Simulation summary

## SnSc16Si15O56 in R-3m
r2SCAN meta-GGA results
mass density: 4.39 g/cm³
formation energy with respect to competing phases: 81 meV per atom
cohesion energy: 6.69 eV/atom

## InMoB in Cmmm
r2SCAN meta-GGA results
mass density: 8.22 g/cm³
cohesion energy: 5.00 eV/atom
Fermi-level density of states: 0.365 per eV per atom

## SrO2 in I4/mmm
r2SCAN+rVV10 results
mass density: 4.83 g/cm³
cohesion energy: 4.71 eV/atom
observed: density = 4.78 g/cm³

## TiZn4MgLi2S8 in P-4
r2SCAN meta-GGA results
mass density: 3.07 g/cm³
cohesion energy: 3.65 eV/atom